According to RPBE//rev-vdW-DF2, adsorbed CH₃C(C)O on Ru(0001) (remark: the same calculation in rev-vdW-DF2 missed its lab check) has a formation energy w.r.t. CH₄(g) + H₂O(g) + H₂(g) of 3.88 eV.
At the r2SCAN level, the Cu-Cu contact between fcc (111) faces with interfacial F at 7.5 at/nm² (from the lower lead upward, close-packed rows aligned, the leads mutually twinned) (remark: this method missed its lab check; an idealized interface; the parted faces rebuild) shows a work of separation at the weakest cut of 1.47 J/m².
At the transition-state theory on RPBE//r2SCAN+rVV10 level, the etch step *Hf + *OH + HF(g) → *Hf-F + H2O(g) (HF turning OH into H2O; once the site has reacted with 1 HF) on uncovered monoclinic HfO₂ (001) (surface unit cell of 1.06 nm²) (remark: not checked against measurements; a lower path may exist; the products lie above the transition state; the surface is metastable, as it has a lower form) shows a log10 r (r in s⁻¹ per free site) from the gas phase at 1 Torr, 250 °C of -0.8, a log10 r (r in s⁻¹ per free site) from the gas phase at 1 Torr, 600 °C of 0.6 and a log10 of the kinetic constant in s⁻¹ for the adsorbed molecule passing over the barrier at 25 °C of 4.3.
At the transition-state theory on rev-vdW-DF2//r2SCAN+rVV10 level, MoOCl4 adsorbed on a full inhibitor layer of butylphosphonic acid (bound by BuPO3H2 → PC4H10O3* + ½ H2; 5.9 per nm²), less one molecule per cell, on bare Mo(110) (1.54 nm² cell) (remark: not checked against measurements; each molecule is taken to wait as the bound ion; the adsorbed precursor is ionized, so this holds only at about one per cell; the reference layer relaxed to a lower form; with estimated vibrations) shows an Arrhenius E_des for intact molecular desorption at 400 °C of 2.04 eV, a log10 of the first-order rate constant for molecular desorption in s⁻¹ at 250 °C of -3.1, a log10 of the first-order rate constant for molecular desorption in s⁻¹ at 400 °C of 1.3 and a log10 of the first-order rate constant for molecular desorption in s⁻¹ at 550 °C of 4.1.
According to LAK on r2SCAN geometries, an O atom (bonded to 1 In, 1 Ga and 1 Zn; 2.76 Å from the defect) at an O vacancy holding one H (charge +1; as H on metal; the missing O was bonded to 1 In, 2 Ga and 1 Zn; nearest metals Ga at 2.0 Å, Ga at 2.0 Å, Zn at 2.1 Å, In at 2.4 Å and Zn at 3.7 Å) in low-density amorphous InGaZnO₄ (5.24 g/cm³) (remark: such values missed their lab check; a learned potential made the glass; the structure isn't a minimum in HSE06) has a ¹⁷O QCC (C_Q) of -2.41 MHz.
According to PBEsol on HSE06 geometries, a H–vacancy defect pair (Hᵢ–Vac_{Si}) in alpha-quartz SiO₂ [P3₂21, No. 154] (charge +1, spin 1, about C1 symmetry, nucleus: Si with 4 O at 1.61 to 1.62 Å, 3.29 Å from the atom with the most spin) (remark: the isotropic part lacks core polarization) has a ²⁹Si isotropic hyperfine coupling constant of 0.08 MHz and a ²⁹Si anisotropic hyperfine parameter b (with A∥ = a + 2b) of -0.31 MHz.
According to r2SCAN, antisite N on the Si sublattice (N_{Si}) in β-Si₃N₄ (charge -1, C1 symmetry, local vibrational mode: the highest of 2 found about its light atoms, mainly a stretch of N-N) (remark: the defect has a further local mode, which wasn't calculated; may lie within the host's longitudinal optical band) has a harmonic wavenumber ν̃ of 1133 cm^-1.
At the one-shot HSE06 on r2SCAN+rVV10 orbitals and geometries level, a substrate-free TiO₂ film (tetragonal rutile, P42/mnm) with (100) orientation and 6 layers of cations (2 by 2 cell, each surface having taken up 1 NH₃ for every 54 Å²) (remark: not checked against measurements; these methods wrongly put other TiO2 phases below rutile) shows an E_rel (refs. bulk P42/mnm rutile and free NH₃, 0 K) of 120.2 meV per cation.
According to LAK ΔSCF on r2SCAN geometries, a hydroxyl's O at interstitial H (charge +1) in amorphous indium zinc oxide with an atomic In:Zn ratio of 1:2 (remark: a learned potential made the glass; without the cell's charged background, about 0.2 eV higher per unit of positive charge; some sites aren't minima in HSE06; some sites include a lasting rearrangement of the glass) has a mean O 1s core-level binding-energy shift over 8 sites (relative to the O mean in the defect-free film) of 1.84 eV, a ΔBE(O 1s) relative to the O mean in the defect-free film (min of 8 sites) of 1.35 eV and a XPS binding-energy shift of O 1s from the oxygen average in the defect-free film (highest value among 8 sites) of 2.52 eV.
According to ωB97M-V without VV10//ωB97X-D3(BJ), gaseous SbH2(SiMe3) (name: dihydrido(trimethylsilyl)antimony) (remark: not checked against measurements) has a mean static electronic polarizability ⟨α⟩ of 16.9 Å^3.
According to r2SCAN ΔSCF on r2SCAN+rVV10 geometries, a C atom (bonded to 3 H and C; C-C 1.51 Å) of intact adsorbed acetone on bare W(110) (coverage 0.88 per nm²) (remark: its lab check passed, but had no case like this) has a C 1s binding energy (referenced to the Fermi level, calibrated to one measured line) of 284.47 eV.
At the binary-encounter-Bethe (BEB) theory on Hartree-Fock orbitals with an ωB97M-V threshold level, gaseous Si(iBu)F3 (name: trifluoro(isobutyl)silane) (remark: not checked against measurements) shows an electron collisional ionisation rate coefficient in a Maxwellian plasma with kT_e = 2 eV of 9.9e-17 m³/s, an electron collisional ionisation rate coefficient in a Maxwellian plasma with kT_e = 3 eV of 1.2e-15 m³/s, an electron collisional ionisation rate coefficient in a Maxwellian plasma with kT_e = 5 eV of 1.1e-14 m³/s and an electron collisional ionisation rate coefficient in a Maxwellian plasma with kT_e = 10 eV of 7.5e-14 m³/s.
According to r2SCAN on HSE06 geometries, W on a lattice site (W_{Si}) in diamond cubic Si [Fd3̄m, No. 227] (charge 0, spin 1, about Td symmetry, nucleus: Si with 3 Si at 2.36 Å and 1 W at 2.45 Å, 2.45 Å from the atom with the most spin, mean of 4 alike) has an integrated spin magnetization in the atom's Voronoi volume of 0.028 electrons.
At the HISS level, V_O in a-In-Ga-O (In:Ga = 1:1) (site-averaged) (remark: a learned potential made the glass; leaves out levels buried in the valence band, so may be too shallow; some of its traps are shallow in r2SCAN, and may ionise in a larger cell) shows an EKS − E_CBM for the filled defect level, q = 0 of -1.97 eV.
At the optB88-vdW//rev-vdW-DF2 level, the reaction TiCpCl3* → TiCpCl2* + Cl* on Si-terminated TiSi(210) (axes b < c < a) (remark: this method puts whole depositions too far uphill) shows a reaction energy E_rxn, non-interacting separate adsorbates of -0.45 eV.
At the r2SCAN-D4//ωB97X-D3(BJ) level, the gas-phase ion-pair formation e⁻ + ReO2(OMe) → ReO(OMe)⁺ + O⁻ + e⁻ (remark: not checked against measurements) shows a 0 K thermochemical threshold energy of 13.57 eV.